In the lab, CdS (P63mc) shows a shear modulus of 15 GPa and a Young's modulus of 45 GPa. zinc-blende cadmium monosulfide (F-43m) was studied in PET-OMAD-S (machine-learned potential), where its G_VRH equals 16.58 GPa, its isotropic Young's modulus in the Voigt–Reuss–Hill (VRH) scheme equals 45.54 GPa, its elastic stiffness constant C11 equals 72.16 GPa, its elastic stiffness constant C12 equals 53.96 GPa, its elastic stiffness constant C44 equals 24.74 GPa and its highest phonon frequency at q = 0 for the cell used in the calculation equals 279.0 1/cm.
Within GGA-PBEsol, TiSe2 (titanium(IV) selenide) (I41/amd) is found to have a G_VRH of 37.56 GPa, an isotropic Young's modulus in the Voigt–Reuss–Hill (VRH) scheme of 90.38 GPa, an elastic stiffness constant C11 of 183.6 GPa, an elastic stiffness constant C12 of 20.26 GPa, an elastic stiffness constant C13 of 16.41 GPa and an elastic stiffness constant C33 of 54.58 GPa.